Simulation summary

Crystal & Symmetry & Case & Method & Result \\
\hline
Ru$_{2}$PtNiAl$_{4}$ & R-3m, No. 166 & - & DFT (PBEsol) & lowest optical-branch frequency at the BZ center (negative for an imaginary mode) 135.0 cm^-1 \\
Pd$_{9}$CuIn$_{2}$ & P4/mmm, No. 123 & neutral antisite Cu on the Pd sublattice (site 2 of 4), 24-atom cell & hybrid DFT (HSE06) & near-Fermi-level density of states (DOS, window half-width ≈ 0.4 eV) 0.520 states/eV per atom \\